With rev-vdW-DF2, we obtain for the reaction AlH3* + ScI3* → AlH3I* + ScI2* on Al/Sc-terminated Al3Sc(111) (remark: the barrier may be too low, as DFT didn't follow the whole path) a Sc-I distance in the transition state (breaking bond) of 3.81 Å, a Al-I distance in the transition state (forming bond) of 2.58 Å, a magnitude of the transition state's imaginary frequency (rigid slab) of 25 cm-1, a net Bader charge on the adsorbate in the transition state of -0.87 e and a zero-point correction to the forward barrier of 0.05 eV.